Calculated properties

[GGA-PBEsol] beta-MnNi: density of states within about 0.4 eV of the Fermi level = 0.796 states/eV per atom, spin polarisation near the Fermi level = -42.35 %, largest spin moment on one atom = 3.436 μB
[TM] SnLaSiSb (space group #47) (remark: doubtful): density of states within about 0.4 eV of the Fermi level = 0.571 states/eV per atom
[optB88-vdW] Pd2HfMg (space group #65): density of states within about 0.4 eV of the Fermi level = 0.608 states/eV per atom
[LDA] Pt3SnTe8 (space group #12): density of states within about 0.4 eV of the Fermi level = 0.382 states/eV per atom
[rMS-RPBEl] Pd3NiNb4Hf4 (space group #107): density of states within about 0.4 eV of the Fermi level = 0.779 states/eV per atom
[optB86b-vdW] AlNiFeTa (space group #119): density of states within about 0.4 eV of the Fermi level = 0.802 states/eV per atom, spin polarisation near the Fermi level = 0.46 %, largest spin moment on one atom = 0.810 μB
[HSE] NbTa2CN2 (space group #8): density of states within about 0.4 eV of the Fermi level = 0.347 states/eV per atom, energy of mixing from Ta2NbN3 and Ta2NbC3 in the Amm2 structure = -15.37 meV/atom
[HSE] TiW3Si8 (space group #123): density of states within about 0.4 eV of the Fermi level = 0.169 states/eV per atom
[r2SCAN+rVV10] Ni3CoPdPt (space group #160): density of states within about 0.4 eV of the Fermi level = 1.070 states/eV per atom, spin polarisation near the Fermi level = -75.98 %, largest spin moment on one atom = 2.153 μB
[GGA-PBEsol] AuCd5Pd2 (space group #65): density of states within about 0.4 eV of the Fermi level = 0.331 states/eV per atom, highest zone-centre vibration of the computed cell = 176.5 cm⁻¹
[GGA-PBEsol] Hf2Ta3VC4 (space group C2) (remark: doubtful: it relaxed to a cell whose proportions differ from the given one's by over 8%): density of states within about 0.4 eV of the Fermi level = 0.339 states/eV per atom, shear modulus (Hill average) = 143.0 GPa, Young's modulus (Hill average) = 353.3 GPa, highest zone-centre vibration of the computed cell = 775.6 cm⁻¹, energy of mixing from HfV2C2 and HfTa2C2 in the Immm structure = 18.95 meV/atom, Poisson's ratio (Hill average) = 0.235
[vdW-DF-cx] LuY2La3Sb3As3 (space group #8): density of states within about 0.4 eV of the Fermi level = 0.180 states/eV per atom
[HSE] Al6Cu2RhPt3 (space group #107), (001) in-plane biaxial strain of +2%: density of states within about 0.4 eV of the Fermi level = 0.283 states/eV per atom, mean in-plane stress, positive in tension = 4.195 GPa
[rSCAN] Al2Rh2Y (space group #69): density of states within about 0.4 eV of the Fermi level = 0.468 states/eV per atom
[SG4] Pd: density of states within about 0.4 eV of the Fermi level = 1.773 states/eV per atom
[LDA (VWN)] Al3RuMn2 (space group #123): density of states within about 0.4 eV of the Fermi level = 0.854 states/eV per atom, spin polarisation near the Fermi level = -57.97 %, largest spin moment on one atom = 2.165 μB
[r²SCAN] YPbGe (space group Pm) (remark: doubtful): density of states within about 0.4 eV of the Fermi level = 0.414 states/eV per atom
[TM] PbMn2 (space group #194): density of states within about 0.4 eV of the Fermi level = 0.751 states/eV per atom, spin polarisation near the Fermi level = -32.74 %, largest spin moment on one atom = 3.289 μB
[HSE] AgZr2Hf (space group #65): density of states within about 0.4 eV of the Fermi level = 0.690 states/eV per atom
[HSE06+D3(BJ)] Pt3STe5 (space group #146): density of states within about 0.4 eV of the Fermi level = 0.281 states/eV per atom
[LDA] ordered AlTa0.5Nb0.5Se4 (space group #71): density of states within about 0.4 eV of the Fermi level = 0.256 states/eV per atom
[HSE] InCu2Ca (space group #51): density of states within about 0.4 eV of the Fermi level = 0.327 states/eV per atom
[GGA-PBEsol] Al3Ga5N7As (space group #156): density of states within about 0.4 eV of the Fermi level = 0.125 states/eV per atom
[r²SCAN] NbTa5C6 (space group #189): density of states within about 0.4 eV of the Fermi level = 0.507 states/eV per atom, highest zone-centre vibration of the computed cell = 824.7 cm⁻¹
[r2SCAN+SOC] Y3LuZr2P6 (space group Amm2): density of states within about 0.4 eV of the Fermi level = 0.262 states/eV per atom, energy of mixing from Y2ZrP3 and Lu2ZrP3 in the I4/mmm structure = 3.805 meV/atom
[SCAN+rVV10] Sn3AlPd2 (space group #224) (remark: doubtful): density of states within about 0.4 eV of the Fermi level = 0.361 states/eV per atom
[r²SCAN] PtLaAs (space group #63): density of states within about 0.4 eV of the Fermi level = 0.322 states/eV per atom
[AM05+U] Ti2SO2 (space group C2) (remark: doubtful: the cells may be in different spin or electronic states, so their differences needn't come from the stated change): density of states within about 0.4 eV of the Fermi level = 0.440 states/eV per atom
[GGA-PBEsol] Rh2IrSi2 (space group #12): density of states within about 0.4 eV of the Fermi level = 0.246 states/eV per atom, highest zone-centre vibration of the computed cell = 447.6 cm⁻¹, energy of mixing from Ir3Si2 and Rh3Si2 in the P-3m1 structure = 8.509 meV/atom
[rVV10] Ge3SbGaTe6 (space group #160): density of states within about 0.4 eV of the Fermi level = 0.380 states/eV per atom
[HSE] Lu8Si5C (space group #82): density of states within about 0.4 eV of the Fermi level = 0.244 states/eV per atom
[LDA] MoSi5C6 (space group #156): density of states within about 0.4 eV of the Fermi level = 0.181 states/eV per atom